Relaxed structures from a DFT study of SiH2Cl adsorbed on Si-terminated C54-TiSi2(111) precovered with 10.3 CH3 per nm²

They can include metastable forms and reference structures, such as a clean host or a free molecule. Learned potentials proposed many of the starting structures, and made any amorphous part.

A slab (C14ClH44Si49Ti24), relaxed in rev-vdW-DF2 with the first 30 atoms held:
132
Lattice="11.8869 0 0 -3.2621 11.4608 0 0 0 25" pbc="T T F"
Si 0.07 2.651 6
Si 6.014 2.651 6
Si 2.945 6.471 6
Si 8.889 6.471 6
Si -0.123 10.292 6
Si 5.82 10.292 6
Si 3.042 1.896 6.934
Si 8.986 1.896 6.934
Si -0.026 5.716 6.934
Si 5.917 5.716 6.934
Si 2.849 9.536 6.934
Si 8.792 9.536 6.934
Ti 5.072 0.384 7.256
Ti 11.016 0.384 7.256
Ti 2.004 4.204 7.256
Ti 7.947 4.204 7.256
Ti -1.065 8.024 7.256
Ti 4.879 8.024 7.256
Ti -0.968 3.448 8.19
Ti 4.975 3.448 8.19
Ti 1.907 7.269 8.19
Ti 7.85 7.269 8.19
Ti -1.162 11.089 8.19
Ti 4.782 11.089 8.19
Si 1.062 1.936 8.512
Si 7.005 1.936 8.512
Si 3.937 5.757 8.512
Si 9.88 5.757 8.512
Si 0.868 9.577 8.512
Si 6.812 9.577 8.512
Si 4.023 1.223 9.41
Si 6.917 4.994 9.438
Si 3.793 8.822 9.415
Si -2.164 8.852 9.44
Si 9.935 1.232 9.492
Si 0.963 5.012 9.454
Si 5.773 7.241 9.634
Si 2.915 3.421 9.689
Si -0.152 7.258 9.715
Si 2.706 11.063 9.661
Si 8.617 11.133 9.695
Si 8.928 3.453 9.824
Si -0.194 10.337 10.505
Si 5.685 10.301 10.538
Si 6.06 2.763 10.56
Si -0.025 2.659 10.782
Si 2.844 6.511 10.773
Si 8.752 6.546 10.757
Ti 4.861 4.932 10.949
Ti -1.079 5.077 11.038
Ti 1.791 8.824 11.005
Ti 7.662 8.813 11.044
Ti 7.861 1.058 11.065
Ti 2.106 1.183 11.118
Ti 4.779 7.982 11.784
Ti 5.051 0.364 11.862
Ti 1.986 4.282 11.905
Ti -1.183 8.07 11.904
Ti 10.72 0.354 11.977
Si 4.07 2.734 12.091
Ti 7.97 4.154 12.059
Si -2.263 10.451 12.055
Si 6.699 6.392 12.175
Si 0.787 6.462 12.25
Si 3.683 10.209 12.27
Si 10.597 3.228 12.801
H 1.726 1.62 13.012
Si -0.095 10.56 13.043
Si 6.35 2.325 13.105
Si 6.062 9.855 13.071
C 2.454 2.47 13.204
H 9.297 8.646 13.204
Si 8.863 1.801 13.327
Si 9.728 5.901 13.269
H 1.83 3.316 13.611
H 4.609 6.696 13.572
H 3.26 7.911 13.691
H -0.309 8.418 13.7
H 10.962 0.713 13.832
C 0.43 7.577 13.781
C 9.231 7.703 13.812
C 6.826 5.531 13.933
H 7.413 4.57 14.047
H 8.151 7.711 14.007
C 3.005 10.726 13.997
H 2.129 11.419 14.018
H 2.97 2.145 14.118
H 1.331 8.119 14.097
Si -2.919 11.303 14.143
H 5.805 5.238 14.199
C 3.76 7.063 14.193
H 0.379 2.467 14.541
C -0.311 3.308 14.454
H 0.258 4.242 14.53
Si 2.61 5.582 14.475
H 2.681 9.823 14.535
H 4.423 3.852 14.614
H 0.06 6.972 14.614
H 3.79 11.221 14.572
H 1.25 0.857 14.73
H 7.21 6.19 14.723
H -2.145 7.913 14.764
C 6.047 2.213 15.028
C 5.818 9.504 14.954
C 0.006 10.494 14.992
H 4.183 7.416 15.143
C 8.982 1.559 15.238
H 4.986 1.988 15.198
C 9.743 5.422 15.161
H 6.415 8.625 15.242
H 4.766 9.282 15.152
H 10.909 3.246 15.317
C 3.74 4.322 15.322
H 9.391 4.399 15.332
H 0.922 9.987 15.314
H 3.294 0.057 15.398
H -0.842 9.969 15.449
H 6.619 1.427 15.519
H 10.026 1.378 15.522
H 6.28 3.162 15.532
H 8.409 0.696 15.596
H -1.164 5.536 15.641
H 6.126 10.335 15.593
H 9.051 6.099 15.679
H 8.626 2.446 15.781
H 3.16 3.534 15.828
Cl 8.606 10.316 15.987
H 4.335 4.835 16.097
C 1.662 6.053 16.092
H 1.301 7.086 16.163
H 0.826 5.378 16.33
H 2.405 5.916 16.895

A slab (C14ClH44Si49Ti24), relaxed in rev-vdW-DF2 with the first 30 atoms held:
132
Lattice="11.8869 0 0 -3.2621 11.4608 0 0 0 25" pbc="T T F"
Si 0.07 2.651 6
Si 6.014 2.651 6
Si 2.945 6.471 6
Si 8.889 6.471 6
Si -0.123 10.292 6
Si 5.82 10.292 6
Si 3.042 1.896 6.934
Si 8.986 1.896 6.934
Si -0.026 5.716 6.934
Si 5.917 5.716 6.934
Si 2.849 9.536 6.934
Si 8.792 9.536 6.934
Ti 5.072 0.384 7.256
Ti 11.016 0.384 7.256
Ti 2.004 4.204 7.256
Ti 7.947 4.204 7.256
Ti -1.065 8.024 7.256
Ti 4.879 8.024 7.256
Ti -0.968 3.448 8.19
Ti 4.975 3.448 8.19
Ti 1.907 7.269 8.19
Ti 7.85 7.269 8.19
Ti -1.162 11.089 8.19
Ti 4.782 11.089 8.19
Si 1.062 1.936 8.512
Si 7.005 1.936 8.512
Si 3.937 5.757 8.512
Si 9.88 5.757 8.512
Si 0.868 9.577 8.512
Si 6.812 9.577 8.512
Si 4.031 1.22 9.417
Si 6.919 4.995 9.431
Si 3.778 8.807 9.409
Si 9.925 1.242 9.471
Si 0.962 5.014 9.453
Si -2.159 8.868 9.452
Si 5.773 7.239 9.623
Si 2.915 3.416 9.691
Si -0.155 7.256 9.724
Si 2.705 11.073 9.679
Si 8.623 11.131 9.708
Si 8.929 3.457 9.815
Si -0.194 10.325 10.495
Si 5.668 10.302 10.518
Si 6.072 2.768 10.589
Si -0.023 2.652 10.748
Si 2.823 6.493 10.778
Si 8.783 6.575 10.758
Ti 4.863 4.939 10.941
Ti -1.08 5.067 11.045
Ti 1.785 8.805 11.012
Ti 7.658 8.831 11.029
Ti 7.871 1.064 11.096
Ti 2.106 1.184 11.094
Ti 4.786 7.918 11.783
Ti 10.658 0.385 11.875
Ti 1.967 4.261 11.904
Ti -1.195 8.15 11.897
Ti 5.065 0.374 11.958
Si 4.071 2.741 12.117
Ti 8.04 4.157 12.071
Si 3.734 10.142 12.134
Si 6.75 6.396 12.153
Si -2.413 10.533 12.185
Si 0.764 6.446 12.272
Si 10.666 3.192 12.797
H 1.719 1.558 13
Si -0.193 10.652 12.978
Si 6.054 9.837 13.056
C 2.429 2.42 13.203
Si 6.408 2.36 13.164
Si 9.823 5.939 13.279
H 9.341 8.682 13.258
Si 8.944 1.785 13.367
H 4.573 6.503 13.427
H 1.805 3.262 13.6
H -0.223 8.539 13.607
C 0.49 7.673 13.721
H 3.373 7.857 13.711
H 4.975 0.251 13.907
H 11.017 0.315 13.863
C 6.903 5.557 13.917
C 9.309 7.729 13.855
C -3.151 11.224 13.877
H 7.515 4.615 14.045
H 1.411 8.207 13.995
H 2.949 2.103 14.118
C 3.855 6.962 14.143
H 8.232 7.693 14.052
H 5.886 5.248 14.188
Si 3.072 10.932 14.166
H 0.814 0.448 14.359
C -0.23 3.227 14.456
H 0.422 4.108 14.516
Si 2.594 5.58 14.491
H 0.373 2.321 14.574
H 0.117 7.139 14.601
H 8.537 10.39 14.562
H 4.269 3.716 14.672
H 7.273 6.226 14.706
H -2.053 7.928 14.803
C -0.428 10.691 14.905
H 7.234 0.297 14.951
H 4.409 7.269 15.043
C 6.182 9.509 14.958
C 6.224 2.531 15.1
H 6.825 8.632 15.138
C 9.87 5.428 15.155
H -1.32 10.144 15.237
H 2.763 0.269 15.271
C 9.261 1.549 15.271
H -0.901 3.265 15.312
H 9.492 4.412 15.304
H 10.311 1.275 15.434
H 5.31 2.02 15.437
H 6.157 3.583 15.394
C 3.612 4.243 15.362
H 5.195 9.281 15.381
H 0.443 10.239 15.387
H 6.603 10.357 15.516
H 7.064 2.102 15.647
H -1.021 5.502 15.612
H 8.656 0.761 15.73
H 9.206 6.106 15.707
H 9.076 2.481 15.824
Cl 2.619 9.591 15.778
H 2.964 3.506 15.864
H 4.231 4.717 16.144
C 1.668 6.098 16.099
H 1.179 7.077 16.139
H 0.948 5.327 16.414
H 2.462 6.111 16.866

A slab (C14H42Si48Ti24), relaxed in rev-vdW-DF2 with the first 30 atoms held:
128
Lattice="11.8869 0 0 -3.2621 11.4608 0 0 0 25" pbc="T T F"
Si 0.07 2.651 6
Si 6.014 2.651 6
Si 2.945 6.471 6
Si 8.889 6.471 6
Si -0.123 10.292 6
Si 5.82 10.292 6
Si 3.042 1.896 6.934
Si 8.986 1.896 6.934
Si -0.026 5.716 6.934
Si 5.917 5.716 6.934
Si 2.849 9.536 6.934
Si 8.792 9.536 6.934
Ti 5.072 0.384 7.256
Ti 11.016 0.384 7.256
Ti 2.004 4.204 7.256
Ti 7.947 4.204 7.256
Ti -1.065 8.024 7.256
Ti 4.879 8.024 7.256
Ti -0.968 3.448 8.19
Ti 4.975 3.448 8.19
Ti 1.907 7.269 8.19
Ti 7.85 7.269 8.19
Ti -1.162 11.089 8.19
Ti 4.782 11.089 8.19
Si 1.062 1.936 8.512
Si 7.005 1.936 8.512
Si 3.937 5.757 8.512
Si 9.88 5.757 8.512
Si 0.868 9.577 8.512
Si 6.812 9.577 8.512
Si 4.009 1.21 9.423
Si 3.803 8.815 9.421
Si -2.155 8.867 9.448
Si 9.925 1.221 9.463
Si 0.953 5.023 9.452
Si 6.924 4.983 9.451
Si 2.919 3.421 9.688
Si 5.793 7.243 9.655
Si -0.148 7.258 9.729
Si 2.69 11.051 9.68
Si 8.649 11.137 9.693
Si 8.938 3.451 9.827
Si 5.655 10.286 10.52
Si 6.023 2.726 10.561
Si -0.224 10.332 10.578
Si 2.889 6.507 10.739
Si -0.033 2.677 10.759
Si 8.806 6.584 10.845
Ti 7.846 1.045 11.044
Ti 4.886 4.923 10.988
Ti 1.802 8.795 10.989
Ti 7.659 8.829 11.046
Ti 2.048 1.21 11.091
Ti -1.075 5.064 11.113
Ti 4.807 8.005 11.813
Ti 5.006 0.354 11.899
Ti 10.694 0.403 11.854
Ti 2.004 4.294 11.889
Ti -1.144 8.181 11.895
Si -2.361 10.464 12.027
Si 4.04 2.721 12.132
Ti 8 4.134 12.06
Si 6.757 6.415 12.201
Si 0.808 6.451 12.185
Si 3.682 10.228 12.369
Si 10.628 3.125 12.813
H 1.671 1.632 13.046
H 1.701 8.769 13
Si 6.349 2.344 13.109
Si 6.156 9.895 13.064
Si -0.354 10.958 13.098
C 2.374 2.507 13.224
Si 8.865 1.717 13.286
C 0.885 8.034 13.265
Si 10.029 5.924 13.377
H 3.364 7.898 13.52
H 0.008 8.715 13.462
H 1.727 3.358 13.581
H -2.184 8.718 13.58
H 4.729 6.733 13.779
C 7.002 5.601 13.965
H 7.551 4.617 14.057
C 9.654 7.718 14.076
C 2.885 10.66 14.095
H 2.01 11.361 14.076
H 2.879 2.233 14.162
C 3.775 7.116 14.191
H 5.995 5.346 14.317
H 1.162 7.745 14.286
Si 2.602 5.617 14.371
H 8.602 7.7 14.389
H 0.246 1.964 14.499
C -0.311 2.914 14.495
H 2.512 9.753 14.595
H 0.376 3.74 14.718
H 7.464 6.254 14.715
H 3.627 11.135 14.741
H 4.518 4.064 14.84
C 6.331 9.477 14.947
C 6.117 2.291 15.041
H -1.611 7.799 14.983
C -0.663 11.125 15.007
H 6.474 8.391 15.062
C 9.045 1.271 15.15
H 9.374 4.253 15.205
C 9.874 5.229 15.184
H 4.001 7.607 15.152
H -1.698 11.435 15.224
H 10.062 0.896 15.323
H 5.056 2.109 15.26
H 10.859 2.864 15.316
C 3.676 4.452 15.417
H 7.198 9.995 15.387
H 3.295 0.377 15.478
H 8.363 0.471 15.458
H 6.685 1.495 15.525
H 6.407 3.241 15.513
H 5.434 9.755 15.521
H -0.5 10.145 15.486
H 0.448 6.584 15.576
H -1.04 5.125 15.675
H 8.873 2.136 15.807
H 3.112 3.598 15.826
H 9.277 5.929 15.784
C 1.394 6.08 15.807
H 4.073 5.019 16.277
H 1.144 5.162 16.361
H 1.954 6.726 16.506
